Calculated properties

Crystal	System	Theory	Remark	Result
gas-phase reaction TiMe4 + H2S → TiMe3(SH) + CH4	-	PBE0-D3(BJ)	not checked against measurements	reaction enthalpy ΔHr at T = 298 K -135.8 kJ mol⁻¹; ΔS_rxn at 298 K and 1 bar 19 J/(mol K)
SiH₂I₂ + SiH₃ → SiH₂I + SiH₃I (abstraction, gas phase)	-	r2SCAN-D4//ωB97X-D3(BJ)	-	enthalpy change of the reaction at 298 K -8.5 kJ mol⁻¹
gas-phase reaction Al(N(CH3)2)(CH3)2 → Al(CH3) + N(CH3)3	-	PBE0-D3(BJ)	not checked against measurements	reaction enthalpy ΔrH at T = 298 K 257.3 kJ mol⁻¹; ΔS_rxn (298 K, 1 bar) 124 J/(mol K)
gas-phase reaction SiH3OCH3 → SiH3O + CH3	-	optB88-vdW//PBE0-D3(BJ)	not checked against measurements	reaction enthalpy ΔrH at T = 298 K 372.9 kJ mol⁻¹
the gas-phase reaction Si(CH3)3(N(CH3)2) + Si(OCH3)(OSiH3)3 → Si(CH3)3(OCH3) + Si(OSiH3)3(N(CH3)2)	second reactant: a molecular model of a methoxy group; surface modeled: silica	ωB97M-V//ωB97X-D3(BJ)	not checked against measurements	enthalpy change of the reaction at 298 K -6.1 kJ mol⁻¹; Gibbs free energy of reaction at 100 °C and 1 bar -4.2 kJ mol⁻¹; Gibbs free energy of reaction at 200 °C and 1 bar -4.0 kJ mol⁻¹; Gibbs free energy of reaction at 300 °C and 1 bar -3.9 kJ mol⁻¹; Gibbs free energy of reaction at 400 °C and 1 bar -3.8 kJ mol⁻¹
gas-phase protolysis Ni(CH2CHCH2)Cp + HCl → NiCpCl + CH3CHCH2	-	CCSD(T)//ωB97X-D3(BJ)	the same calculation in ωB97M-V missed its lab check on transition metals' reaction enthalpies; a large T1 diagnostic	enthalpy change of the reaction at 298 K -16.3 kJ mol⁻¹
gas-phase reaction Ta(vinyl)F4 → TaHF4 + C2H2	-	ωB97M-V//PBE0-D3(BJ)	not checked against measurements	reaction enthalpy ΔHr at T = 298 K 192.3 kJ mol⁻¹; reaction Gibbs free energy at 298 K and 1 bar 150 kJ mol⁻¹; reaction Gibbs free energy at 500 K and 1 bar 120 kJ mol⁻¹; reaction Gibbs free energy at 700 K and 1 bar 90 kJ mol⁻¹
the gas-phase reaction HfCl3(NHiPr) → HfHCl3 + HN=CMe2	-	ωB97M-V//PBE0-D3(BJ)	not checked against measurements	reaction enthalpy ΔHr at T = 298 K 208.7 kJ mol⁻¹; reaction Gibbs free energy at 298 K and 1 bar 157 kJ mol⁻¹; reaction Gibbs free energy at 500 K and 1 bar 119 kJ mol⁻¹; reaction Gibbs free energy at 700 K and 1 bar 82 kJ mol⁻¹